When a nanosheet of W<sub>2</sub>S<sub>3</sub>Se (in-plane uniaxial ε = +0.5%, ⊥ shortest lattice translation) is calculated with HSE06 (remark: doubtful), the E<sub>vac</sub> − E<sub>CBM</sub> is 3.3 eV.
We ran GGA-PBE on a nanosheet of ZrHfSe<sub>6</sub> (biaxial strain ε<sub>∥</sub> = +3%) (remark: doubtful) and found that its E<sub>vac</sub> − E<sub>CBM</sub> is 4.7 eV.
When a sheet of BiSbSe3 is calculated with GGA-PBEsol, the E<sub>vac</sub> − E<sub>CBM</sub> is 4.8 eV.
We ran HSE06@PBE on a sheet of WMoSe4 and found that its E<sub>vac</sub> − E<sub>CBM</sub> is 3.4 eV.
When a nanosheet of MoSnS<sub>4</sub> is calculated with GGA-PBE, the E<sub>vac</sub> − E<sub>CBM</sub> is 5.7 eV.
We ran r²SCAN on a sheet of GeSiO3 and found that its E<sub>vac</sub> − E<sub>CBM</sub> is 1.4 eV.
When a nanosheet of SnO (uniaxially strained by +4% along a shortest lattice vector) is calculated with PBE+D3(BJ), the E<sub>vac</sub> − E<sub>CBM</sub> is 2.4 eV.
We ran GGA-PBEsol on a nanosheet of GeSb<sub>2</sub>SeTe<sub>3</sub> (remark: doubtful) and found that its E<sub>vac</sub> − E<sub>CBM</sub> is 4.0 eV.
We ran HSE06@PBE on a nanosheet of Ga<sub>2</sub>TeSe (uniaxially strained in-plane by +2%, normal to a shortest lattice vector, remaining dimensions unchanged) (remark: doubtful) and found that its E<sub>vac</sub> − E<sub>CBM</sub> is 4.1 eV.
We ran r²SCAN on a nanosheet of WSSe (remark: doubtful) and found that its E<sub>vac</sub> − E<sub>CBM</sub> is 3.5 eV.
When a nanosheet of PbSe (biaxial strain ε<sub>∥</sub> = +2.4%) is calculated with optB88-vdW, the E<sub>vac</sub> − E<sub>CBM</sub> is 3.4 eV.
We ran PBE+D3 on a nanosheet of Bi<sub>2</sub>S<sub>3</sub> (uniaxially strained by +1.5% along a shortest lattice vector) and found that its E<sub>vac</sub> − E<sub>CBM</sub> is 5.4 eV.
When a nanosheet of BiSbTe<sub>3</sub> (in-plane uniaxial ε = -1.5%, ⊥ shortest lattice translation) is calculated with TPSS, the E<sub>vac</sub> − E<sub>CBM</sub> is 4.2 eV.
When a nanosheet of GaTe (biaxial strain ε<sub>∥</sub> = -1%) is calculated with r2SCAN+rVV10, the E<sub>vac</sub> − E<sub>CBM</sub> is 3.7 eV.
When a nanosheet of P (uniaxially strained by -0.8% along a shortest lattice vector) is calculated with r²SCAN, the E<sub>vac</sub> − E<sub>CBM</sub> is 4.2 eV.
We ran GGA-PBE on a nanosheet of GaInTe<sub>2</sub> (remark: doubtful) and found that its E<sub>vac</sub> − E<sub>CBM</sub> is 4.2 eV.
When a sheet of SnPbSe2 is calculated with LAK (remark: doubtful: it relaxed to a cell whose proportions differ from the given one's by over 8%), the E<sub>vac</sub> − E<sub>CBM</sub> is 2.5 eV.
When a sheet of WMoS2Se2 (-0.8% biaxial strain in its plane) is calculated with GGA-PBEsol, the E<sub>vac</sub> − E<sub>CBM</sub> is 3.8 eV.
When a nanosheet of GaIn<sub>5</sub>Se<sub>6</sub> (biaxial strain ε<sub>∥</sub> = -0.75%) is calculated with r²SCAN (remark: doubtful), the E<sub>vac</sub> − E<sub>CBM</sub> is 4.2 eV.
When a nanosheet of SnTiS<sub>4</sub> is calculated with PBE+SOC, the E<sub>vac</sub> − E<sub>CBM</sub> is 6.3 eV.
We ran rSCAN on a nanosheet of SnGeO<sub>4</sub> (uniaxially strained by -0.8% along a shortest lattice vector) and found that its E<sub>vac</sub> − E<sub>CBM</sub> is 5.4 eV.
When a nanosheet of GaInSe<sub>2</sub> is calculated with PBEsol+D3(BJ) (remark: doubtful), the E<sub>vac</sub> − E<sub>CBM</sub> is 3.9 eV.
We ran HSE06 on a nanosheet of CoCl<sub>2</sub> and found that its E<sub>vac</sub> − E<sub>CBM</sub> is 4.5 eV.
When a sheet of ZrSnS4 (+1.6% uniaxial strain in its plane, at right angles to a shortest lattice vector) is calculated with rev-vdW-DF2, the E<sub>vac</sub> − E<sub>CBM</sub> is 6.6 eV.
When a nanosheet of MoW<sub>2</sub>S<sub>4</sub>Se<sub>2</sub> is calculated with RPBE (remark: doubtful), the E<sub>vac</sub> − E<sub>CBM</sub> is 4.0 eV.
We ran HSE06 on a sheet of SnI2 (on the lattice of PbI2) and found that its E<sub>vac</sub> − E<sub>CBM</sub> is 4.0 eV.
We ran GGA-PBE on a nanosheet of Zr<sub>2</sub>SSe<sub>3</sub> and found that its E<sub>vac</sub> − E<sub>CBM</sub> is 5.5 eV.
When a sheet of HfZrP2ICl is calculated with rev-vdW-DF2, the E<sub>vac</sub> − E<sub>CBM</sub> is 4.6 eV.
We ran GGA-PBEsol on a nanosheet of InS (biaxial strain ε<sub>∥</sub> = +1.6%) and found that its E<sub>vac</sub> − E<sub>CBM</sub> is 4.7 eV.
We ran r²SCAN on a nanosheet of W<sub>2</sub>Se<sub>3</sub>S (biaxial strain ε<sub>∥</sub> = +4.8%) (remark: doubtful) and found that its E<sub>vac</sub> − E<sub>CBM</sub> is 4.4 eV.
When a nanosheet of Tl<sub>2</sub>O (biaxial strain ε<sub>∥</sub> = -1.5%) is calculated with PBE+SOC, the E<sub>vac</sub> − E<sub>CBM</sub> is 3.8 eV.
When a nanosheet of PbGeO<sub>2</sub> is calculated with HSE06, the E<sub>vac</sub> − E<sub>CBM</sub> is 1.9 eV.